{"formula": "single F atom inserted into amorphous Cu50Ta50", "case": "single cell, lowest-energy site, Ta neighbors at 2.14, 2.17, 2.24 and 2.53 Å, no ZPE", "xc": "RPBE on rescaled r²SCAN geometries", "remark": "not checked against measurements; a learned potential made the glass", "dissolution energy per atom from gaseous F2 at the most stable site [eV]": -1.70}
{"formula": "single C atom inserted into amorphous Ta50N32O18", "case": "single model cell, deepest site, distances to Ta of 2.18, 2.19, 2.21, 2.27, 2.27, 2.35 Å, excluding zero-point vibrations", "xc": "DFT (r2SCAN)", "remark": "not checked against measurements; a cell of the glass isn't fully settled; a most stable site has a host atom moved to another place, and a lower one may have been missed; a learned potential made the glass", "per-atom solution energy at the ground-state site, relative to diamond [eV]": -1.27}
{"formula": "single F atom inserted into amorphous Ta4N", "case": "1 cell, minimum-energy site, neighbor distances d(Ta) = 2.06, 2.16, 2.19 Å, excl. ZPE", "xc": "PBEsol on rescaled r²SCAN geometries", "remark": "not checked against measurements; a most stable site has a host atom moved to another place, and a lower one may have been missed; a learned potential made the glass", "dissolution energy per atom from gaseous F2 at the most stable site [eV]": -2.66}
{"formula": "an extra Ar atom in amorphous W2N", "case": "in one cell, at the most stable site, with nearby atoms W 2.63, N 2.65, N 2.70, N 2.70, N 2.77, N 2.80, N 2.85, W 3.04, W 3.09, W 3.26, W 3.30, W 3.32, W 3.33 Å away, without zero-point energy", "xc": "PBEsol on rescaled r²SCAN geometries", "remark": "not checked against measurements; a site's energy may be too low, if the glass itself settled; a most stable site has a host atom moved to another place, and a lower one may have been missed; a learned potential made the glass", "solution energy at the most stable site per atom, from Ar gas [eV]": 3.39}
{"formula": "an extra B atom in amorphous WSi2", "case": "mean over cells, without zero-point energy", "xc": "PBEsol on rescaled r²SCAN geometries", "remark": "not checked against measurements; a site's energy may be too low, if the glass itself settled; the glass itself settled at a site, which makes this unsure; a most stable site has a host atom moved to another place, and a lower one may have been missed; a learned potential made the glass", "lowest-energy-site solution energy per atom vs. α-rhombohedral B [eV]": -0.11}
{"formula": "single B atom inserted into amorphous Ti35Si22N43", "case": "in one cell, at the most stable site, with nearby atoms N 1.48, Si 2.05, Si 2.14, Ti 2.26, Ti 2.33, Ti 2.52, Ti 2.88 Å away, without zero-point energy", "xc": "RPBE on rescaled r²SCAN geometries", "remark": "not checked against measurements; a learned potential made the glass", "lowest-energy-site solution energy per atom vs. α-rhombohedral B [eV]": 0.13}
{"formula": "single S atom inserted into amorphous Ru50Ta50", "case": "averaged over supercells, no ZPE correction", "xc": "RPBE on rescaled r²SCAN geometries", "remark": "not checked against measurements; a learned potential made the glass", "solution energy per atom at the most stable site relative to triplet S2 gas [eV]": -1.50}
{"formula": "single Cl atom inserted into amorphous Ta4N", "case": "in one cell, at the most stable site, with nearby atoms Ta 2.42, Ta 2.48, Ta 2.48, Ta 2.49, Ta 2.63, N 2.70, Ta 2.74 Å away, without zero-point energy", "xc": "PBEsol on rescaled r²SCAN geometries", "remark": "not checked against measurements; a most stable site has a host atom moved to another place, and a lower one may have been missed; a learned potential made the glass", "dissolution energy per atom from gaseous Cl2 at the most stable site [eV]": -0.70}
{"formula": "single F atom inserted into amorphous W4N", "case": "averaged over supercells, no ZPE correction", "xc": "PBEsol on rescaled r²SCAN geometries", "remark": "not checked against measurements; a most stable site has a host atom moved to another place, and a lower one may have been missed; the glass itself settled at a site, which makes this unsure; a cell of the glass isn't fully settled; a learned potential made the glass", "dissolution energy per atom from gaseous F2 at the most stable site [eV]": -2.06}
{"formula": "single C atom inserted into amorphous W64B20N16", "case": "one amorphous cell, energetically most favourable site, W 2.06 Å, W 2.08 Å, W 2.12 Å, W 2.25 Å, W 2.26 Å nearby, zero-point energy excluded", "xc": "DFT (r2SCAN)", "remark": "not checked against measurements; a site's energy may be too low, if the glass itself settled; a most stable site has a host atom moved to another place, and a lower one may have been missed; a learned potential made the glass", "per-atom solution energy at the ground-state site, relative to diamond [eV]": -0.45}
{"formula": "an extra Cl atom in amorphous Ru70Ta30", "case": "in one cell, at the most stable site, with nearby atoms Ru 2.30, Ru 2.35, Ru 2.41, Ta 2.51, Ta 2.59, Ru 2.74, Ta 3.00, Ta 3.06 Å away, without zero-point energy", "xc": "PBEsol on rescaled r²SCAN geometries", "remark": "not checked against measurements; a most stable site has a host atom moved to another place, and a lower one may have been missed; a learned potential made the glass", "dissolution energy per atom from gaseous Cl2 at the most stable site [eV]": 1.21}
{"formula": "single Ar atom inserted into amorphous MoN", "case": "averaged over supercells, no ZPE correction", "xc": "PBEsol on rescaled r²SCAN geometries", "remark": "not checked against measurements; the glass itself settled at a site, which makes this unsure; a most stable site has a host atom moved to another place, and a lower one may have been missed; a site's energy may be too low, if the glass itself settled; a learned potential made the glass", "solution energy at the most stable site per atom, from Ar gas [eV]": 3.40}
{"formula": "an extra He atom in amorphous Ta4N5", "case": "in one cell, at the most stable site, with nearby atoms N 2.39, N 2.48, N 2.50, N 2.51, N 2.52, Ta 2.57, Ta 2.93, Ta 2.96, Ta 3.08, Ta 3.24 Å away, without zero-point energy", "xc": "RPBE on rescaled r²SCAN geometries", "remark": "not checked against measurements; a learned potential made the glass", "solution energy at the most stable site per atom, from He gas [eV]": 0.78}
{"formula": "single Ar atom inserted into amorphous Ti35Si22N43", "case": "in one cell, at the most stable site, with nearby atoms Ti 2.62, N 2.65, Si 2.72, N 2.75, N 2.77, Ti 2.99, Ti 3.00, N 3.01, Ti 3.10, Ti 3.26 Å away, without zero-point energy", "xc": "RPBE on rescaled r²SCAN geometries", "remark": "not checked against measurements; a most stable site has a host atom moved to another place, and a lower one may have been missed; a learned potential made the glass", "solution energy at the most stable site per atom, from Ar gas [eV]": 3.32}
{"formula": "single N atom inserted into amorphous TaC", "case": "averaged over supercells, no ZPE correction", "xc": "DFT (r2SCAN)", "remark": "not checked against measurements; the glass itself settled at a site, which makes this unsure; a cell of the glass isn't fully settled; a most stable site has a host atom moved to another place, and a lower one may have been missed; a site's energy may be too low, if the glass itself settled; a learned potential made the glass", "dissolution energy per atom from gaseous N2 at the most stable site [eV]": -1.94}
{"formula": "single C atom inserted into amorphous Ti47N33O20", "case": "averaged over supercells, no ZPE correction", "xc": "PBEsol on rescaled r²SCAN geometries", "remark": "not checked against measurements; a site's energy may be too low, if the glass itself settled; a most stable site has a host atom moved to another place, and a lower one may have been missed; a learned potential made the glass", "per-atom solution energy at the ground-state site, relative to diamond [eV]": -0.91}
{"formula": "an extra B atom in amorphous Ti60Ni40", "case": "in one cell, at the most stable site, with nearby atoms Ni 2.17, Ti 2.33, Ti 2.34, Ti 2.38, Ti 2.43, Ti 2.43, Ti 2.43, Ti 2.47, Ti 2.97 Å away, without zero-point energy", "xc": "DFT (r2SCAN)", "remark": "not checked against measurements; a site's energy may be too low, if the glass itself settled; a most stable site has a host atom moved to another place, and a lower one may have been missed; a learned potential made the glass", "lowest-energy-site solution energy per atom vs. α-rhombohedral B [eV]": -1.24}
{"formula": "an extra O atom in amorphous Hf41Si11N48", "case": "mean over cells, without zero-point energy", "xc": "DFT (r2SCAN)", "remark": "not checked against measurements; a most stable site has a host atom moved to another place, and a lower one may have been missed; a learned potential made the glass", "solution energy per atom at the most stable site relative to triplet O2 gas [eV]": -5.47}
{"formula": "single Cl atom inserted into amorphous Ti42C17N41", "case": "in one cell, at the most stable site, with nearby atoms Ti 2.58, Ti 2.86, Ti 2.87, N 2.95, Ti 3.05, Ti 3.17 Å away, without zero-point energy", "xc": "RPBE on rescaled r²SCAN geometries", "remark": "not checked against measurements; a site's energy may be too low, if the glass itself settled; a most stable site has a host atom moved to another place, and a lower one may have been missed; a learned potential made the glass", "dissolution energy per atom from gaseous Cl2 at the most stable site [eV]": -0.68}
{"formula": "single S atom inserted into amorphous Ti42Si8N50", "case": "in one cell, at the most stable site, with nearby atoms Si 2.19, Ti 2.31, Ti 2.56 Å away, without zero-point energy", "xc": "PBEsol on rescaled r²SCAN geometries", "remark": "not checked against measurements; a cell of the glass isn't fully settled; a most stable site has a host atom moved to another place, and a lower one may have been missed; a learned potential made the glass", "solution energy per atom at the most stable site relative to triplet S2 gas [eV]": -3.08}
{"formula": "single O atom inserted into amorphous MoN", "case": "single cell, lowest-energy site, Mo neighbors at 2.11, 2.12, 2.12 and 2.15 Å, no ZPE", "xc": "DFT (r2SCAN)", "remark": "not checked against measurements; a most stable site has a host atom moved to another place, and a lower one may have been missed; a learned potential made the glass", "solution energy per atom at the most stable site relative to triplet O2 gas [eV]": -3.16}
{"formula": "an extra S atom in amorphous Ti35Si22N43", "case": "mean over cells, without zero-point energy", "xc": "DFT (r2SCAN)", "remark": "not checked against measurements; a site's energy may be too low, if the glass itself settled; a most stable site has a host atom moved to another place, and a lower one may have been missed; the glass itself settled at a site, which makes this unsure; a learned potential made the glass", "solution energy per atom at the most stable site relative to triplet S2 gas [eV]": -2.19}
{"formula": "single N atom inserted into amorphous Ta50N32O18", "case": "single cell, lowest-energy site, Ta neighbors at 2.06, 2.11, 2.14 and 2.20 Å, no ZPE", "xc": "PBEsol on rescaled r²SCAN geometries", "remark": "not checked against measurements; a cell of the glass isn't fully settled; a most stable site has a host atom moved to another place, and a lower one may have been missed; a learned potential made the glass", "dissolution energy per atom from gaseous N2 at the most stable site [eV]": -2.56}
{"formula": "single B atom inserted into amorphous TaN", "case": "single model cell, deepest site, distances to Ta of 2.20, 2.28, 2.28, 2.32, 2.36, 2.41 Å, excluding zero-point vibrations", "xc": "DFT (r2SCAN)", "remark": "not checked against measurements; a most stable site has a host atom moved to another place, and a lower one may have been missed; a learned potential made the glass", "lowest-energy-site solution energy per atom vs. α-rhombohedral B [eV]": -0.49}